{"compound": "Ba3SrTe4", "space_group": "Pm-3m", "method": "PBEsol", "volume [Å³ per atom]": 40.5}